crystal & space group & case & theory & remark & (+2/+1) level relative to the valence band maximum [eV] & (+2/+1) level's depth below the conduction band minimum [eV] & (-1/-2) level relative to the valence band maximum [eV] & (-1/-2) level's depth below the conduction band minimum [eV] \\
\hline
Al₇GaN₈ & Cm, monoclinic & Cr substitutional on Al, ordered alloy, Wyckoff position 4b, coordinated by 4 N at an average distance of 1.89 Å & HSE06 & less sure for a partly filled d or f shell; a charge may not be stable; the host's gap may be too narrow; this method missed its lab check & 0.10 & 5.13 & 5.06 & 0.17 \\